Calculated properties

WO3 glass, reaction W-O + HF → W-F + H-O of one molecule with one W-O bond, at one 1.71 Å bond picked for a low transition state, with the attacked W bonded to 5 O, and the leaving O to 1 W | r2SCAN+rVV10 (remark: not checked against measurements; a learned potential made the glass; its cells are open ones, with large voids; the search is unsure in glasses with a metal) | ΔE(free molecule + empty glass → pre-reaction complex): -0.56 eV
amorphous SiOCN with 11 at.% H (Si40O40N18C10H14 model), reaction Si-N + HBr → Si-Br + H-N of one molecule with one Si-N bond, one reaction site chosen for its low-lying saddle point, scissile bond 1.69 Å, target Si with a first shell of 2 O and 2 N, leaving N with 1 H and 2 Si at 117° and 135° to the scissile bond | r2SCAN on r2SCAN+rVV10 geometries (remark: not checked against measurements; the glass is a bond-switching model) | ΔE(free molecule + empty glass → pre-reaction complex): -0.15 eV
amorphous SiOₓ with x = 1.75 (modelled as Si40O70), reaction Si-O + HBr → Si-Br + H-O of one molecule with one Si-O bond, at one 1.63 Å bond picked as typical, with the attacked Si bonded to 4 O, and the leaving O to 2 Si at an angle of 137° to the bond | rev-vdW-DF2 on r2SCAN+rVV10 geometries (remark: not checked against measurements; the glass is a bond-switching model) | ΔE(free molecule + empty glass → pre-reaction complex): -0.06 eV
Si2N2O glass, reaction Si-O + H2S → Si-SH + H-O of one molecule with one Si-O bond, one bond selected for low E_TS, r = 1.63 Å, θ(Si–O–Si) = 122°, nearest neighbors of attacked Si: 3 O and 1 N, of leaving O: 2 Si | PBE0-D3(BJ) on r2SCAN+rVV10 geometries (remark: not checked against measurements; a learned potential made the glass) | ΔE(free molecule + empty glass → pre-reaction complex): -0.10 eV
GeSe glass, reaction Ge-Ge + HCl → Ge-Cl + H-Ge of one molecule with one Ge-Ge bond, d(Ge–Ge) = 2.5 Å for a single typical bond, attacked Ge: 3 Se, 1 Ge, leaving Ge: 4 Ge at 82/107/112° to the bond | r2SCAN on r2SCAN+rVV10 geometries (remark: not checked against measurements; a learned potential made the glass) | ΔE(free molecule + empty glass → pre-reaction complex): 0.82 eV
Hf2Si2O5N2 glass, reaction Si-N + HBr → Si-Br + H-N of one molecule with one Si-N bond, single site selected for low E_TS, d(Si–N) = 1.78 Å, attacked Si bonded to 2 O + 2 N, leaving N to 1 Si + 3 Hf at θ = 98°, 112°, 136° from this bond | rev-vdW-DF2 on r2SCAN+rVV10 geometries (remark: not checked against measurements; a learned potential made the glass; other bonds change too; the search is unsure in glasses with a metal) | ΔE(free molecule + empty glass → pre-reaction complex): 0.55 eV
LaAlO3 glass, reaction Al-O + H2 → Al-H + H-O of one molecule with one Al-O bond, for a representative 1.78 Å bond between the Al under attack (bound to 4 O) and the leaving-group O (bound to 2 Al and 1 La, at 114° and 122° to the bond) | rev-vdW-DF2 on r2SCAN+rVV10 geometries (remark: not checked against measurements; a learned potential made the glass; the search is unsure in glasses with a metal) | ΔE(free molecule + empty glass → pre-reaction complex): 0.18 eV
densified vitreous SiO2, reaction Si-O + NH3 → Si-NH2 + H-O of one molecule with one Si-O bond, site selected as typical, Si–O distance 1.61 Å, first shell of 4 O for the attacked Si and 2 Si for the leaving O, Si–O–Si = 148° | r2SCAN on r2SCAN+rVV10 geometries (remark: not checked against measurements; the glass is a bond-switching model) | ΔE(free molecule + empty glass → pre-reaction complex): 0.09 eV
Ga2O3 glass, reaction Ga-O + H2 → Ga-H + H-O of one molecule with one Ga-O bond, for one 1.79 Å Ga–O bond chosen for its low-energy transition state, attacked Ga coordinated by 4 O, leaving O by 2 Ga, Ga–O–Ga angle 103° | rev-vdW-DF2 on r2SCAN+rVV10 geometries (remark: not checked against measurements; a learned potential made the glass; other bonds change too; the search is unsure in glasses with a metal; includes a lasting rearrangement of the glass) | ΔE(free molecule + empty glass → pre-reaction complex): -0.05 eV
hydrogenated amorphous silicon carbide (SiC:H) with 42% H (modelled as Si40C44H60), reaction Si-C + H2S → Si-SH + H-C of one molecule with one Si-C bond, at one 1.9 Å bond picked as typical, with the attacked Si bonded to 4 C, and the leaving C to 2 H and 2 Si at angles of 106°, 108° and 109° to the bond | rev-vdW-DF2 on r2SCAN+rVV10 geometries (remark: not checked against measurements; the glass is a bond-switching model) | ΔE(free molecule + empty glass → pre-reaction complex): 0.54 eV
amorphous SiOC (9 at.% C, no H, modeled as Si42C10O64), reaction Si-C + H2S → Si-SH + H-C of one molecule with one Si-C bond, cleavage of one 1.94 Å bond chosen for a low-lying transition state, between an attacked Si bonded to 3 O and 1 C and a leaving C bonded to 4 Si at 106°, 110° and 114° to the cleaved bond | PBE0-D3(BJ) on r2SCAN+rVV10 geometries (remark: not checked against measurements; the glass is a bond-switching model) | ΔE(free molecule + empty glass → pre-reaction complex): -0.54 eV
amorphous GeSe2, reaction Ge-Se + HCl → Ge-Cl + H-Se of one molecule with one Ge-Se bond, at one 2.44 Å bond picked for a low transition state, with the attacked Ge bonded to 2 Se, and the leaving Se to 2 Ge at an angle of 94° to the bond | rev-vdW-DF2 on r2SCAN+rVV10 geometries (remark: not checked against measurements; a learned potential made the glass) | ΔE(free molecule + empty glass → pre-reaction complex): -0.15 eV
Nb2O5 glass, reaction Nb-O + CH3OH → Nb-OCH3 + H-O of one molecule with one Nb-O bond, for cleavage of one 3.39 Å bond selected for a low transition-state energy, where the attacked Nb has 5 O neighbors and the departing O has 2 Nb neighbors, with angles of 113° and 134° to the bond at that O | rev-vdW-DF2 on r2SCAN+rVV10 geometries (remark: not checked against measurements; a learned potential made the glass; other bonds change too; the search is unsure in glasses with a metal; counted from a lower form of the glass) | ΔE(free molecule + empty glass → pre-reaction complex): -0.57 eV
a-SiCN:H with 21 at.% H (modeled as Si46N32C26H28), reaction Si-N + HCl → Si-Cl + H-N of one molecule with one Si-N bond, one site chosen for a low-lying product: 1.79 Å bond, attacked Si with 1 H and 3 N neighbors, leaving N with 3 Si neighbors, angles to the bond 89° and 120° | r2SCAN on r2SCAN+rVV10 geometries (remark: not checked against measurements; the glass is a bond-switching model; this glass's gap and easiest reactions may be those of defects) | ΔE(free molecule + empty glass → pre-reaction complex): -0.29 eV
Si28B6P4O75 glass (a borophosphosilicate with Si, B and P in the atomic proportions 14:3:2), reaction B-O + HBr → B-Br + H-O of one molecule with one B-O bond, one representative 1.38 Å B–O bond in a 142° B–O–P linkage, with 3 O ligands on the attacked B and 1 B and 1 P on the leaving O | r2SCAN+rVV10 (remark: not checked against measurements; the glass is a bond-switching model) | ΔE(free molecule + empty glass → pre-reaction complex): -0.03 eV
P-doped amorphous SiO2 (PSG) with eight Si atoms for every P atom (simulation cell Si32P4O74), reaction Si-O + CH3OH → Si-OCH3 + H-O of one molecule with one Si-O bond, site selected as typical, Si–O distance 1.62 Å, first shell of 4 O for the attacked Si and 2 Si for the leaving O, Si–O–Si = 131° | r2SCAN+rVV10 (remark: not checked against measurements; the glass is a bond-switching model) | ΔE(free molecule + empty glass → pre-reaction complex): -0.38 eV
amorphous HfSiO4, reaction Hf-O + CH3OH → Hf-OCH3 + H-O of one molecule with one Hf-O bond, at one 2.11 Å bond picked as typical, with the attacked Hf bonded to 6 O, and the leaving O to 1 Si and 2 Hf at angles of 92° and 135° to the bond | PBE0-D3(BJ) on r2SCAN+rVV10 geometries (remark: not checked against measurements; a learned potential made the glass; the search is unsure in glasses with a metal) | ΔE(free molecule + empty glass → pre-reaction complex): 0.37 eV
Ta3N5 glass, reaction Ta-N + H2 → Ta-H + H-N of one molecule with one Ta-N bond, for one 2.01 Å Ta–N linkage taken as typical, its attacked Ta having 6 bonds to N and its outgoing N bridging 4 Ta at 87°, 94° and 152° to the linkage | r2SCAN on r2SCAN+rVV10 geometries (remark: not checked against measurements; a learned potential made the glass; the search is unsure in glasses with a metal) | ΔE(free molecule + empty glass → pre-reaction complex): 0.45 eV
silicon-rich amorphous SiN:H containing 13 at.% hydrogen (modeled as Si52N56H16), reaction Si-N + HCl → Si-Cl + H-N of one molecule with one Si-N bond, single site chosen for low TS energy: bond length 1.78 Å, attacked Si bound to 3 N and 1 Si, leaving N bound to 3 Si, Si–N–Si angles of 103° and 113° to the reacting bond | rev-vdW-DF2 on r2SCAN+rVV10 geometries (remark: not checked against measurements; the glass is a bond-switching model) | ΔE(free molecule + empty glass → pre-reaction complex): -0.38 eV
organosilicate glass (SiCOH) with one methyl group to each Si (modelled as Si22C22O33H66), reaction Si-O + H2S → Si-SH + H-O of one molecule with one Si-O bond, at one 1.62 Å bond picked as typical, with the attacked Si bonded to 3 O and 1 C, and the leaving O to 2 Si at an angle of 148° to the bond | PBE0-D3(BJ) on r2SCAN+rVV10 geometries (remark: not checked against measurements; the glass is a bond-switching model) | ΔE(free molecule + empty glass → pre-reaction complex): -0.45 eV
SrTiO3 glass, reaction Sr-O + NH3 → Sr-NH2 + H-O of one molecule with one Sr-O bond, for one 2.54 Å bond chosen for a low-energy transition state, attacked Sr bonded to 6 O, leaving O bonded to 1 Ti and 3 Sr at 98°, 109° and 133° to that bond | r2SCAN+rVV10 (remark: not checked against measurements; a learned potential made the glass; other bonds change too; the search is unsure in glasses with a metal) | ΔE(free molecule + empty glass → pre-reaction complex): -0.37 eV
TiSi2O6 glass, reaction Si-O + NH3 → Si-NH2 + H-O of one molecule with one Si-O bond, at one 1.66 Å bond of the attacked SiO4 unit, selected for low transition-state energy, the leaving O bridging 1 Si and 1 Ti at an angle of 142° | r2SCAN+rVV10 (remark: not checked against measurements; a learned potential made the glass; other bonds change too; the search is unsure in glasses with a metal; counted from a lower form of the glass) | ΔE(free molecule + empty glass → pre-reaction complex): -0.20 eV
InGaZnO4 glass, reaction Ga-O + NH3 → Ga-NH2 + H-O of one molecule with one Ga-O bond, single site picked for low TS energy, d(Ga–O) = 2 Å, attacked Ga coordination 5 O, leaving O coordination 2 Ga + 2 In, angles to the bond at that O = 93°, 100°, 121° | PBE0-D3(BJ) on r2SCAN+rVV10 geometries (remark: not checked against measurements; a learned potential made the glass; other bonds change too; the search is unsure in glasses with a metal) | ΔE(free molecule + empty glass → pre-reaction complex): -0.85 eV
As2Se3 glass, reaction As-As + H2 → As-H + H-As of one molecule with one As-As bond, single As–As bond (2.54 Å) chosen for a low TS energy, attacked As with 2 Se and 1 As neighbours, leaving As with 2 Se and 1 As neighbours at angles of 84° and 99° to the bond | PBE0-D3(BJ) on r2SCAN+rVV10 geometries (remark: not checked against measurements; a learned potential made the glass) | ΔE(free molecule + empty glass → pre-reaction complex): -0.09 eV